| Crystal | Symmetry | Method | Result |
|---|---|---|---|
| ZnPdBr6 | C2/m | r²SCAN+rVV10 shifted to the HSE06 gap | calculated onset above band gap 0.26 eV; onset of direct absorption at 10 per μm 1.64 eV; direct absorption at 589 nm 39 per μm; efficiency of an ideal solar cell 0.5 μm thick by direct absorption 25.8 % |
| tetragonal HfZr2Sb2 | P4/mbm | r2SCAN | resistivity times mean free path along worst axis 33.0 ×10⁻¹⁶ Ω m² |